crystal, symmetry, system, method, remark, static dielectric constant
ordered CdSe₀.₅Te₀.₅, P4̄m2, -, r2SCAN, doubtful, 11
InGaAl₂N₃As, Cm, -, PBEsol, doubtful, 14
CaMg₃Se₄, Cm, -, PBEsol, -, 7
Cd₂HgZnS₄, Cm, -, PBEsol, doubtful, 12
Au₂HPS₄, P1, +3% biaxial strain in the (001) plane, r2SCAN, -, 5
Sr3Ti2SnO9, P-3m1, -, r2SCAN, -, 91
BaMgSbH, P3m1, -, r2SCAN, -, 14
La2Br4ICl, Amm2, -, r2SCAN, -, 9